Simulation summary

With RPBE ΔSCF on r2SCAN+rVV10 geometries, we obtain for a surface Ru atom (bonded to H and 9 Ru; level with the adsorbate-free surface's top heavy atom; one of 2 alike) beside reacted SiH2(NHtBu)2 (split into C8H21N2Si (on Ru) and H (on Ru)) on Ru(0001) (clean surface) (coverage 0.63 × 10¹⁴ cm⁻²) (remark: its lab check passed, but had no case like this; other products may be lower) a Ru 3d5/2 core-level binding energy relative to E_F (calibrated against one experimental peak) of 279.67 eV and a Ru 3d5/2 CLS relative to the substrate component of -0.33 eV.